Computed values

Compound  Case  Functional  Remark  Result
La-for-Hf substitution at the (010)-plane 180° ferroelectric domain wall in o-phase (Pca2_1) Hf₀.₅Zr₀.₅O₂  tetragonal pattern preserved, polar layers aligned, layered cation order alternating along c, ε = -1% biaxial ⊥ polar axis, q = -1, site (0, 0, 0) in the non-polar parent cell, 53 Å² of wall per defect  r2SCAN+rVV10  not checked against measurements; the wall slides freely from some places; the wall is held partway through a step, so it depends on the defects' spacing; uncorrected for its images' field, which can attract the wall  binding energy to the wall (positive if they attract) 0.326 eV
La in place of Hf at the 180° domain wall on (010) in polar orthorhombic (Pca21) HfO2  with the tetragonal pattern reversed and the polar layers in register, which is locally Pbca, at -2% biaxial strain across the polar axis, charge -1, defect at (0, 0, 0) of the non-polar parent's cell, one defect per 52 Å² of wall  HSE06 on r2SCAN+rVV10 geometries  not checked against measurements; uncorrected for its images' field, which can attract the wall  binding energy to the wall (positive if they attract) 0.064 eV; size of its energy difference between the two domains 0.001 eV